{"compound": "NaCu3ZrSe2S2", "space_group": "Cmm2", "method": "GGA-PBEsol", "harmonic mean of the directional hole effective masses [m0]": 0.731, "median energy of optical excitations [eV]": 4.463}
{"compound": "CaC2", "space_group": "I4/mmm", "system": "under biaxial strain of -3.6% in the (110) plane, other dimensions fixed", "method": "GLLB-SC", "harmonic mean of the directional hole effective masses [m0]": 2.081}
{"compound": "YSeO3F", "space_group": "P-1", "method": "AM05", "harmonic mean of the directional hole effective masses [m0]": 2.055}
{"compound": "CdAsP", "space_group": "C2", "system": "at the lattice parameters of CdSbP", "method": "GGA-PBEsol", "remark": "doubtful: the gap is so narrow that the bands may be inverted", "harmonic mean of the directional hole effective masses [m0]": 0.646}